Computed values

DFT-LDA run on CdI2-type hafnium(IV) selenide finished: volume per atom = 23.3 Å³ per atom